At the GGA-PBEsol level, Pb3Sc2O6 (I4/mmm) shows a directional harmonic mean hole mass ⟨1/m_h*⟩⁻¹ of 0.845 m_0. At the rSCAN level, Zr2W3TiC6 (P4mm) shows a near-Fermi-level density of states (DOS, window half-width ≈ 0.4 eV) of 0.367 states/eV per atom. At the GGA-PBEsol level, Ir2Co3Rh (Pmm2) shows a volume per atom of 12.2 Å³/atom. At the GGA-PBEsol level, SrFeAlSe4 (P4/nbm) shows an a of 7.687 Å, a c lattice constant of 6.056 Å, a ρ of 4.514 g/cc, a ⟨d_NN⟩ of 2.514 Å, a shortest bond length from Al to its first coordination sphere of 2.405 Å and a longest center-to-vertex distance in the Al coordination polyhedron of 2.405 Å. At the HSE06@PBE level, a sheet of InSbSiTe4 (on the lattice of InSbGeTe4) shows a calculated bandgap energy of 0.46 eV. According to PET-OMat-S (machine-learned potential), TiPtGe (P4/nmm) has an energy difference ΔE with respect to the F-43m ordered configuration of 305.4 meV per atom. According to GFN1-xTB (tight binding), B4P3As (Amm2) has a wavenumber of the lowest-lying optical phonon at the Brillouin zone centre (negative if imaginary) of 157.4 cm^-1. At the HSE level, LiAlSe2 (Fdd2) shows a median optical transition energy E_med of 7.327 eV.